Computed values

Calculations on the titanium–hydrogen complex (Ti_Si–H_i) in beta-Si3N4 (P6_3/m) (charge 0, spin 1/2, about Cs symmetry, nucleus: N with 2 Si at 1.67 Å and 1 Ti at 1.91 Å, 1.91 Å from the atom with the most spin) with r²SCAN on HSE06 geometries yield a quadrupolar coupling constant CQ for nitrogen-14 of 1.13 MHz and a ∫(ρ↑ − ρ↓) dV over the atom's Voronoi cell of 0.023 electrons.